First-principles data

compound; symmetry; case; functional; remark; result
La2Ru3PtGe4; P-4m2, no. 115; -; DFT-r2SCAN; -; "field gradient Vzz (Pt) -0.91 ×10²¹ V/m²; field gradient's asymmetry (Pt) 0.00"
AgSO4; P-1, no. 2; for T = 300 K; DFT-r2SCAN; -; "four phonon percent of heat carrying phonons scattering 14; tunnelling percent of conductivity 7"
amorphous Sb0.19Se0.47S0.34; -; -; r2SCAN with HSE06's shift; -; "computed Tauc gap 1.704 eV; refractive index at 1550 nm 2.600"
Hf2V3Pt; R-3m, no. 166; -; DFT-r2SCAN; -; "field gradient Vzz (Pt) -12.6 ×10²¹ V/m²; field gradient's asymmetry (Pt) 0.00"
Bi2OS2(001)/RbHoSe2(11-20); -; -; r2SCAN+rVV10 with HSE06 band edges; 4f levels left out; "valence offset (film less substrate) -0.17 eV; conduction offset (film less substrate) -2.07 eV"
Sc2Pt2Si3; Cmcm; -; DFT-r2SCAN; -; "field gradient Vzz (Pt) -13.3 ×10²¹ V/m²; field gradient's asymmetry (Pt) 0.03"
a-Zr72Ni22Mo6 (at.%); -; -; DFT-r2SCAN; a learned potential made the glass; Young's modulus 58.733 GPa
Li2AgIrF8; Cmmm, no. 65; -; DFT-r2SCAN; -; "field gradient's asymmetry (Li) 0.02; field gradient's asymmetry (Ag) 0.26"
CoNi6Cu2; P-6m2, no. 187; -; r2SCAN + SOC; -; "magnetic anisotropy constant 0.71 MJ/m³; magnetic anisotropy energy 0.062 meV per magnetic atom; magnetic anisotropy field 2.7 T; magnetic hardness parameter 1.41; bound on the energy product 89 kJ/m³"
MnNi8Al2; C2/m; -; r2SCAN + SOC; -; "magnetic anisotropy constant 0.46 MJ/m³; magnetic anisotropy energy 0.12 meV per magnetic atom; magnetic anisotropy field 1.8 T; magnetic hardness parameter 1.16; bound on the energy product 86 kJ/m³"
amorphous Ge41Sb23Se36; -; -; r2SCAN with HSE06's shift; "a learned potential made the glass; this method failed a lab check: Tauc gap, between like materials"; computed Tauc gap 0.430 eV
CrSnO4; C2/m, no. 12; -; r2SCAN + SOC; -; "magnetic anisotropy constant 0.043 MJ/m³; magnetic anisotropy energy 0.018 meV per magnetic atom"
Y3GaN; Cmcm, no. 63; -; DFT-r2SCAN; -; magnetic moment 0.0 μB per atom
Ho2O2S; P-3m1; -; DFT-r2SCAN; -; strongest Raman line percent of area 33
Y5Ru2Au; I4/mcm, no. 140; -; DFT-r2SCAN; -; "quadrupole coupling size (Au) 86.1 MHz; highest NQR line (Au) 43.1 MHz"
Ni4IrPd; P4/mmm; -; r2SCAN + SOC; -; "orbital moments (spins along c, Ir) 0.066 μB; orbital moments (spins along c, Pd) 0.028 μB; orbital moments (spins along a, Ir) 0.046 μB; orbital moments (spins along a, Pd) 0.025 μB"
BaPt4Au8; I4/mmm, no. 139; -; DFT-r2SCAN; -; "field gradient Vzz (Pt) -15.9 ×10²¹ V/m²; field gradient's asymmetry (Pt) 0.68"
Rb2MnSnCl6; Fm-3m, no. 225; -; r2SCAN + SOC; -; "orbital moments (spins along [1 1 −1], Mn) 0.006 μB; orbital moments (spins along [1 −1 0], Mn) 0.006 μB"
K2ReN3; Cmcm, no. 63; -; r2SCAN shifted to the HSE06 gap; -; direct absorption at 589 nm 10 per μm
CaAg2IrF8; P2/m; -; DFT-r2SCAN; -; "sizes of spin moments (with spin-orbit coupling, Ir) 0.04 μB; net spin moment (with spin-orbit coupling) 0.11 μB per formula unit"
SrInBi; P3m1; -; r2SCAN+rVV10; -; states at Fermi level with spin-orbit coupling 0.03 per eV per atom
ZrSiTe; P4/nmm, no. 129; conduction electrons; r2SCAN + SOC; The undoped crystal's own electrons and holes change the coefficient by 10 μV/K or more up to 10²¹ per cm³ at 300 K, up to 10²¹ at 600 K and up to 10²¹ at 900 K, and the second set's often at heavier doping and lower temperature too. Those values hang on the overlap, and on giving electrons and holes the same relaxation time. r2SCAN can close a real gap. HSE06 gives these bands no gap; "Seebeck coefficient at 300 K (doping 1e+18 per cm³) -4 μV/K; Seebeck coefficient at 300 K (doping 1e+19 per cm³) -4 μV/K"
Ca2Ag3Au2; C2/m, no. 12; -; DFT-r2SCAN; -; "quadrupole coupling size (Au) 315 MHz; highest NQR line (Au) 175 MHz"
LaPt2AuSi; P4/nmm, no. 129; -; DFT-r2SCAN; -; "quadrupole coupling size (Au) 72.0 MHz; highest NQR line (Au) 36.0 MHz"